{"formula": "CdZnSe2", "sg": "#160", "case": "+2% biaxial strain parallel to (0001)", "xc": "PET-OMAD-S+D3(BJ) (machine-learned potential)", "mean atomic volume [Å³ per atom]": 25}
{"formula": "In2Al5N7", "sg": "I-4m2", "xc": "PET-OMat-S (machine-learned potential)", "mean atomic volume [Å³ per atom]": 12}